Computed values

cubic As4Si3 (space group P-43m), neutral arsenic antisite on the silicon site, 28-atom cell, As-rich growth conditions / r2SCAN / formation energy E_f: 0.82 eV